Simulation summary

A complex of iron replacing gallium and a native nitrogen interstitial in α-GaN (charge +1, spin 5/2, about C1 symmetry, nucleus: Ga with 4 N at 1.94 to 1.95 Å, 3.16 Å from the atom with the most spin) was studied in PBEsol on HSE06 geometries (remark: a state with opposed spins is lower; not HSE06's ground state; the isotropic part lacks core polarization), where its ⁶⁹Ga isotropic hyperfine coupling equals 7.98 MHz and its ⁶⁹Ga anisotropic hyperfine parameter b (A∥ = a + 2b) equals 1.04 MHz.